DFT results

When the reaction CHC* → CH* + C* on Mo(110) is calculated with harmonic transition-state theory on RPBE//rev-vdW-DF2, the 200 °C forward rate constant, log10(k/s⁻¹) is 0.0, the 300 °C forward rate constant, log10(k/s⁻¹) is 2.3, the 400 °C forward rate constant, log10(k/s⁻¹) is 4.0 and the log10 of the reverse rate coefficient in s⁻¹ per surface site at 300 °C, for unit coverages of the reacting species is 2.4.
We ran harmonic transition-state theory on r2SCAN+rVV10//rev-vdW-DF2 on the reaction Ru(chd)(CO)3* → Ru(CO)3* + chd* on Ru(0001) precovered with 3.8 NH per nm² (1.59 nm² cell, chd: 1,3-cyclohexadiene) (remark: the same calculation in rev-vdW-DF2 missed its lab check on clean surfaces' barriers; the barrier may be too high, as the path starts above the reactants' lowest state; only an estimate, as no saddle converged; may be too fast, as any rise to the separated fragments isn't counted) and found that its 200 °C forward rate constant, log10(k/s⁻¹) is -11.6, its 300 °C forward rate constant, log10(k/s⁻¹) is -7.0, its 400 °C forward rate constant, log10(k/s⁻¹) is -3.8 and its log10 of the reactive sticking coefficient at 300 °C, neglecting site blocking by the layer is 0.0.
We ran harmonic transition-state theory on RPBE//rev-vdW-DF2 on the reaction Hf(HN(CH3)2)(NH2)* → Hf(NH2)* + HN(CH3)2* on Hf/N-terminated HfN(100) (remark: the program warned about an electronic state; no saddle, as the path falls straight to the products) and found that its 200 °C forward rate constant, log10(k/s⁻¹) is -0.4, its 300 °C forward rate constant, log10(k/s⁻¹) is 1.7, its 400 °C forward rate constant, log10(k/s⁻¹) is 3.1 and its log10 of the reverse rate coefficient in s⁻¹ per surface site at 300 °C, for unit coverages of the reacting species is 6.1.
When the decomposition of surface-bound CH₄ to surface-bound CH₃ and hydrogen adatom on Ir(111) is calculated with harmonic transition-state theory on r2SCAN+rVV10//rev-vdW-DF2 (remark: the same calculation in rev-vdW-DF2 missed its lab check on barriers), the 200 °C forward rate constant, log10(k/s⁻¹) is 6.6, the 300 °C forward rate constant, log10(k/s⁻¹) is 7.3, the 400 °C forward rate constant, log10(k/s⁻¹) is 7.8, the log10 of the reverse rate coefficient in s⁻¹ per surface site at 300 °C, for unit coverages of the reacting species is 6.5 and the reactive sticking coefficient at 300 °C (log10) is -3.7.
When *MoO₂(NH₃)Br₂ → *MoO₂Br₂ + *NH₃ on β-Mo₂N(001) (Mo/N-terminated) is calculated with harmonic transition-state theory on rev-vdW-DF2 (remark: this method missed its lab check on barriers), the 200 °C forward rate constant, log10(k/s⁻¹) is 4.9, the 300 °C forward rate constant, log10(k/s⁻¹) is 6.5 and the 400 °C forward rate constant, log10(k/s⁻¹) is 7.6.
When the elementary step C₂H₅* → C₂H₄* + H* on the Ru/Si-terminated (110) surface of RuSi in the CsCl structure type is calculated with harmonic transition-state theory on optB88-vdW//rev-vdW-DF2 (remark: the same calculation in rev-vdW-DF2 missed its lab check on barriers), the 200 °C forward rate constant, log10(k/s⁻¹) is 3.2, the 300 °C forward rate constant, log10(k/s⁻¹) is 4.8, the 400 °C forward rate constant, log10(k/s⁻¹) is 6.0 and the log10 of the reverse rate coefficient in s⁻¹ per surface site at 300 °C, for unit coverages of the reacting species is 5.0.
We ran harmonic transition-state theory on r2SCAN+rVV10//rev-vdW-DF2 on the reaction RhF* → Rh* + F* on Rh(111) precovered with 15.9 Si per nm² (1.01 nm² cell) (remark: the same calculation in rev-vdW-DF2 missed its lab check on clean surfaces' barriers; the slab's lower magnetic state isn't used) and found that its 200 °C forward rate constant, log10(k/s⁻¹) is 9.0, its 300 °C forward rate constant, log10(k/s⁻¹) is 9.6, its 400 °C forward rate constant, log10(k/s⁻¹) is 10.0 and its log10 of the reverse rate coefficient in s⁻¹ per surface site at 300 °C, for unit coverages of the reacting species is 3.2.
We ran harmonic transition-state theory on rev-vdW-DF2 on scission of SiHCl* into SiCl* and H* on the (100) face of the δ phase of Ni₂Si terminated by Ni (axes b < a < c) (remark: this method missed its lab check on barriers) and found that its 200 °C forward rate constant, log10(k/s⁻¹) is 11.1, its 300 °C forward rate constant, log10(k/s⁻¹) is 11.5, its 400 °C forward rate constant, log10(k/s⁻¹) is 11.8 and its log10 of the reverse rate coefficient in s⁻¹ per surface site at 300 °C, for unit coverages of the reacting species is 12.0.
When the reaction Al(N(CH3)2)2(Cp)* → Al(N(CH3)2)2* + (Cp)* on Al-terminated Al3Ta(110) is calculated with harmonic transition-state theory on optB88-vdW//rev-vdW-DF2 (remark: the same calculation in rev-vdW-DF2 missed its lab check on barriers; the barrier may be too low, as DFT didn't follow the whole path), the 200 °C forward rate constant, log10(k/s⁻¹) is 2.0, the 300 °C forward rate constant, log10(k/s⁻¹) is 4.0, the 400 °C forward rate constant, log10(k/s⁻¹) is 5.3, the log10 of the reverse rate coefficient in s⁻¹ per surface site at 300 °C, for unit coverages of the reacting species is 3.1 and the reactive sticking coefficient at 300 °C (log10) is 0.0.
We ran harmonic transition-state theory on r2SCAN+rVV10//rev-vdW-DF2 on the reaction SiHI* → SiI* + H* on Si-terminated hexagonal MoSi2(10-11) (remark: the same calculation in rev-vdW-DF2 missed its lab check on barriers; the surface itself rearranges; no saddle was found on the path) and found that its 200 °C forward rate constant, log10(k/s⁻¹) is 12.2, its 300 °C forward rate constant, log10(k/s⁻¹) is 12.4 and its 400 °C forward rate constant, log10(k/s⁻¹) is 12.6.
When the reaction Cu(C2H4)* → Cu* + C2H4* on Al-terminated θ-CuAl2(001) is calculated with harmonic transition-state theory on RPBE//rev-vdW-DF2, the 200 °C forward rate constant, log10(k/s⁻¹) is 9.1, the 300 °C forward rate constant, log10(k/s⁻¹) is 9.6 and the 400 °C forward rate constant, log10(k/s⁻¹) is 9.9.
When the reaction MoCp2* + H* → Mo(Cp)* + CpH* on Si-terminated Mo3Si(110) is calculated with harmonic transition-state theory on r2SCAN+rVV10//rev-vdW-DF2 (remark: the same calculation in rev-vdW-DF2 missed its lab check on barriers; the saddle is only one stage's, and another may be higher; DFT didn't follow the whole path), the log10 of the forward reaction rate per site in s⁻¹ at unit coverages and 200 °C is 5.2, the log10 of the forward reaction rate per site in s⁻¹ at unit coverages and 300 °C is 6.7, the log10 of the forward reaction rate per site in s⁻¹ at unit coverages and 400 °C is 7.8 and the log10 of the reverse rate coefficient in s⁻¹ per surface site at 300 °C, for unit coverages of the reacting species is -5.2.
We ran harmonic transition-state theory on optB88-vdW//rev-vdW-DF2 on CH₂NH₂* → CH₂NH* + H* on the Si-terminated NiSi₂(111) surface (remark: the same calculation in rev-vdW-DF2 missed its lab check on barriers) and found that its 200 °C forward rate constant, log10(k/s⁻¹) is 2.9, its 300 °C forward rate constant, log10(k/s⁻¹) is 4.4, its 400 °C forward rate constant, log10(k/s⁻¹) is 5.5 and its log10 of the reverse rate coefficient in s⁻¹ per surface site at 300 °C, for unit coverages of the reacting species is 4.8.
When the reaction Ta(NH2)Cl* + H* → Ta(NH2)* + HCl* on N-terminated ε-TaN(10-11) is calculated with harmonic transition-state theory on RPBE//rev-vdW-DF2 (remark: freeing the products takes more than this barrier; only an estimate, as no saddle converged; a reactant or product has no intact minimum), the log10 of the forward reaction rate per site in s⁻¹ at unit coverages and 200 °C is -19.2, the log10 of the forward reaction rate per site in s⁻¹ at unit coverages and 300 °C is -13.5 and the log10 of the forward reaction rate per site in s⁻¹ at unit coverages and 400 °C is -9.5.